Calculated properties

1. hydroxylated monoclinic HfO2(001), with 7.6 bridging OH per nm², C atom (in C11H24HfN3; bonded to H, 2 C and Hf; one of 5 alike) of reacted HfCp(NMe2)3 (turned into C11H24HfN3 (with H from the slab, on Hf and O)), coverage 0.95 per nm²: r²SCAN ΔSCF on r²SCAN+rVV10 geometries (remark: its lab check passed, but had no case like this; other products may be lower) core-level C 1s binding energy (from the vacuum level of the adsorbate-free surface, calibrated to one measured line) 290.03 eV
2. α-cristobalite SiO2(101) with 4.9 Si-H per nm², C atom (in C2H5O2; bonded to H, 2 O and C) of reacted acetic acid (turned into C2H5O2 (with H from the slab, on Si)), coverage 0.61 per nm²: HSE06 ΔSCF on r²SCAN+rVV10 geometries (remark: its lab check passed, but had no case like this; other products may be lower) core-level C 1s binding energy (from the vacuum level of the adsorbate-free surface, calibrated to one measured line) 293.63 eV
3. hydroxylated alpha-phase Al2O3 (0001) with 15.3 × 10¹⁴ bridging OH groups per cm², C atom (in CH3AlClO3; bonded to 3 H and O) of the adsorbed product of the step O-AlMeCl* + O3 → O-AlCl(OOOMe)* (earlier: AlMe2Cl monomer binds at O-H and loses Me as CH4), at a coverage of 0.73/nm²: r²SCAN ΔSCF on r²SCAN+rVV10 geometries (remark: its lab check passed, but had no case like this; the product may have lower forms) core-level C 1s binding energy (from the vacuum level of the adsorbate-free surface, calibrated to one measured line) 290.51 eV
4. pristine monoclinic ZrO2(-111), C atom (bonded to 3 H and Al; one of 2 alike) of intact adsorbed AlMe2(OiPr), at a coverage of 0.75/nm²: PBEsol ΔSCF on r²SCAN+rVV10 geometries (remark: its lab check passed, but had no case like this) core-level C 1s binding energy (from the vacuum level of the adsorbate-free surface, calibrated to one measured line) 288.64 eV